Calculated properties

Crystal & Symmetry & System & Theory & Remark & Result \\
\hline
Na$_{6}$Si$_{2}$O$_{7}$ & C2/m, No. 12 & - & GW (G₀W₀@r2SCAN) & - & calculated bandgap energy 5.12 eV \\
Ga4SeS3 & Cm & - & DFT-LDA & - & electron effective mass 0.15 mₑ \\
Ti3NbSe8 & P-6m2 & - & MS-PBEl & - & N(E) within ~0.4 eV of E$_{F}$ 0.542 states/eV per atom \\
Ag2NiSn & P4/nmm & - & HSE12 & doubtful: it relaxed to a cell whose proportions differ from the given one's by over 8% & volume per atom 16.6 Å³/atom \\
Ag$_{3}$ClI$_{2}$ & Imm2, No. 44 & - & MACE-MPA-0 (machine-learned potential) & - & modulus of rigidity (Hill average) 5.81 GPa; Hill Young's modulus E$_{H}$ 16.23 GPa; isotropic Poisson ratio (VRH) 0.398; v$_{L}$ (polycrystal) 2.608 km/s; transverse wave speed c$_{T}$ in a polycrystalline solid 1.073 km/s; Debye temperature from elastic constants 112.0 K \\
C$_{6}$H$_{14}$Cl$_{4}$CoN$_{2}$ & P2$_{1}$/c, No. 14 & - & HSE06+D3 & - & maximum spin magnetic moment on a single atom 2.640 μ_B \\
Mg$_{3}$S$_{2}$Se & Imm2, No. 44 & - & TM & - & energy relative to the Cc ordering 0.255 meV atom⁻¹ \\
BaPb3 & R-3m & - & WC & - & volume per atom 33.0 Å³/atom \\
CdN3 & P21/c & at 8 GPa & HSE06+D3 & - & unit cell dimension a 3.180 Å; b lattice parameter 11.57 Å; unit-cell parameter c 5.983 Å; mass density 4.949 g/cc; avg. NN distance r$_{NN}$ 1.439 Å; shortest Cd–neighbor distance in the first coordination shell 2.278 Å \\
Ag$_{2}$HgGeS$_{4}$ & Pmn2$_{1}$, No. 31 & lattice fixed to that of Ag$_{2}$HgGeSe$_{4}$ & r2SCAN meta-GGA & - & calculated bandgap energy 0.44 eV \\
WMoSi$_{3}$C$_{5}$ & R3m, No. 160 & - & HSE06 hybrid DFT & doubtful: it includes the strain energy of another functional's geometry & formation enthalpy 0.24 eV atom⁻¹ \\
Ba$_{7}$Y$_{3}$O$_{2}$ & Cmmm, No. 65 & - & GGA-PBEsol & without LO-TO splitting & maximum zone-center phonon frequency (no LO-TO splitting) 213 1/cm \\